Compound  Symmetry  System  Method  Remark  Result
tetragonal NiAu3 intermetallic  No. 139  -  OFR2  -  calculated band gap 0.0 eV
monoclinic Ca2CdIBr5  No. 8  +2.4% strain along the [010] axis, no transverse cell relaxation  r2SCAN+D3(BJ)  -  mean distance to the nearest neighbour 2.871 Å; shortest distance from Cd to its first shell of neighbours 2.826 Å; longest distance from Cd to its first shell of neighbours 2.973 Å
Sc3Y2N5  Immm  -  r2SCAN meta-GGA  doubtful  mean electron mass 0.23 electron masses
SiHF3  Cmc21  -  DD-r2SCANH  -  calculated smallest direct gap 14.31 eV